Calculated properties

PBEsol gives CdZn7S6Te2 (P3m1) (+0.5% biaxial strain in the (11-20) plane) a strain energy E_s of 0.329 meV/atom and a direction-averaged in-plane stress σ_ip (positive for tension) of 0.591 GPa.

PBE predicts that ordered RuGe0.75Sn0.25 (R3) ((0001) plane strained biaxially by +0.8%) has a strain energy E_s of 1.933 meV/atom and a direction-averaged in-plane stress σ_ip (positive for tension) of 2.495 GPa.